DFT results

r2SCAN meta-GGA gives Na11Li2Bi [P4/mmm] a solar absorption efficiency of a flat surface of 12 %, a −ε_1/ε_2 at 555 nm of 3.27, a R(555 nm) of 82 %, a daylight transmittance at a film thickness of 10 nm of 71 %, an absolute reflectance anisotropy between polarizations at 555 nm of 3 points and a median-to-maximum ratio of the plasma frequencies along the three principal axes of 1. r2SCAN meta-GGA predicts that CsLiWO4 [I-4] has a static dielectric constant of 6.